Calculated properties

formula  symmetry  case  method  result  measured
CuAu-ordered Ga0.5Al0.5As  -  under biaxial strain of +1% in the (001) plane  PET-OMat-S (machine-learned potential)  lowest optical phonon at the zone centre (negative if imaginary) 86.35 cm⁻¹  -
Ba7CaHf8O24  Pm-3m  -  SevenNet-l3i5+D3(BJ) (machine-learned potential)  lowest optical phonon at the zone centre (negative if imaginary) -84.01 cm⁻¹  -
NiSi2  Fm-3m  -  PET-OMat-S (machine-learned potential)  lowest optical phonon at the zone centre (negative if imaginary) 291.9 cm⁻¹  -
Sc2AgSn  F-43m, No. 216  -  PBE  lowest optical phonon at the zone centre (negative if imaginary) 72.23 cm⁻¹  -
RuAl2  Fddd  -2% uniaxial strain along [100]  PBEsol  lowest optical phonon at the zone centre (negative if imaginary) 141.6 cm⁻¹  -
Zr4AlN3  P63/mmc  -  PET-MAD-S 1.6 (machine-learned potential)  lowest optical phonon at the zone centre (negative if imaginary) 49.60 cm⁻¹  -
In5GaP6  Cm, No. 8  -  PET-MAD-S 1.6 (machine-learned potential)  lowest optical phonon at the zone centre (negative if imaginary) 57.14 cm⁻¹  -
L12 Pd3Au  -  under biaxial strain of -1% in the (110) plane  PBE  lowest optical phonon at the zone centre (negative if imaginary) 117.8 cm⁻¹  -
KO3Br  R3m, No. 160  -  r²SCAN+D3(BJ)  lowest optical phonon at the zone centre (negative if imaginary) 101.1 cm⁻¹; mean electronic relative permittivity 2.838; long-wavelength refractive index (mean over directions) 1.685; birefringence (extraordinary less ordinary index) -0.136  refractive index 1.599 (trigonal, at 589 nm, along c)
Th5Sn3  P6_3/mcm, No. 193  -  SevenNet-l3i5 (machine-learned potential)  lowest optical phonon at the zone centre (negative if imaginary) 39.03 cm⁻¹  -
Au3Ag5Sn8  Pm, No. 6  -  MACE-MPA-0 (machine-learned potential)  lowest optical phonon at the zone centre (negative if imaginary) 18.42 cm⁻¹  -
BiCuSeO  P4/nmm  -3% biaxial strain in the (110) plane  PBEsol  lowest optical phonon at the zone centre (negative if imaginary) 51.40 cm⁻¹  -
molybdenum(IV) sulfide  -  sheet, strained +3% along both in-plane axes  PET-MAD-S 1.6 (machine-learned potential)  lowest optical phonon at the zone centre (negative if imaginary) 252.1 cm⁻¹  -
tetragonal PbTiO3  P4mm  -0.75% uniaxial strain along [110]  PBE  lowest optical phonon at the zone centre (negative if imaginary) 93.83 cm⁻¹; mean electronic relative permittivity 6.133; long-wavelength refractive index (mean over directions) 2.477  unstrained PbTiO3 (P4mm): electronic permittivity 7 (300 K); unstrained PbTiO3 (tetragonal, P4mm): refractive index 2.75 (at 589 nm)
TiNiCuGa  P4mm, No. 99  -  MACE-MPA-0 (machine-learned potential)  lowest optical phonon at the zone centre (negative if imaginary) 121.5 cm⁻¹  -
YbAl2Sb2  P-3m1  -  PET-OMat-S (machine-learned potential)  lowest optical phonon at the zone centre (negative if imaginary) 80.12 cm⁻¹  -